compound; space group; theory; remark; result; experiment
cubic K₄BrCl₃; Pm-3m; DFT-LDA; -; "relative permittivity εr (electronic contribution, averaged over directions) 2.481; long-wavelength refractive index n∞ averaged over polarisation directions 1.575; double refraction (ne − no) 0.000"; -
orthorhombic ZnGaAlO₄; Imma; DFT (PBEsol); -; "relative permittivity εr (electronic contribution, averaged over directions) 3.810; long-wavelength refractive index n∞ averaged over polarisation directions 1.952"; -
wurtzite beryllium monoxide; P6₃mc; DFT (PBE); -; "relative permittivity εr (electronic contribution, averaged over directions) 3.095; long-wavelength refractive index n∞ averaged over polarisation directions 1.759; double refraction (ne − no) 0.018"; electronic permittivity = 3 (wurtzite), refractive index = 1.719 (hexagonal, 293 K), size of the birefringence = 0.015 (bromellite, at 589 nm)
orthorhombic ZnMg₃S₃O; Amm2; DFT (PBEsol); -; "relative permittivity εr (electronic contribution, averaged over directions) 5.410; long-wavelength refractive index n∞ averaged over polarisation directions 2.326"; -
ScInO3; R3c; DFT (PBE); -; "relative permittivity εr (electronic contribution, averaged over directions) 4.806; long-wavelength refractive index n∞ averaged over polarisation directions 2.192; double refraction (ne − no) -0.071"; -
natisite-type lithium titanosilicate; -; DFT (PBEsol); -; relative permittivity εr (electronic contribution, averaged over directions) 3.595; -
tetragonal Cs₂FI; P4/mbm; DFT (PBEsol); -; "relative permittivity εr (electronic contribution, averaged over directions) 2.865; long-wavelength refractive index n∞ averaged over polarisation directions 1.692; double refraction (ne − no) 0.072"; -
Li2CdSnS4; Pmn21; DFT (r2SCAN); -; "relative permittivity εr (electronic contribution, averaged over directions) 4.638; long-wavelength refractive index n∞ averaged over polarisation directions 2.154"; -
Sn3GeS4Se4; P3m1; PBE+D3(BJ); doubtful; "relative permittivity εr (electronic contribution, averaged over directions) 11.14; long-wavelength refractive index n∞ averaged over polarisation directions 3.338"; -
NaGeSiN3; Cm; DFT (PBE); -; "relative permittivity εr (electronic contribution, averaged over directions) 4.605; long-wavelength refractive index n∞ averaged over polarisation directions 2.146"; -
monoclinic PbSnBa₄O₈; P2/m; DFT (PBE); -; "relative permittivity εr (electronic contribution, averaged over directions) 4.676; long-wavelength refractive index n∞ averaged over polarisation directions 2.162"; -
spinel magnesium gallium oxide; Fd-3m; DFT (PBEsol); -; "relative permittivity εr (electronic contribution, averaged over directions) 3.679; long-wavelength refractive index n∞ averaged over polarisation directions 1.918; double refraction (ne − no) 0.000"; refractive index = 1.88 (spinel, single crystal, at 600 nm, ellipsometry)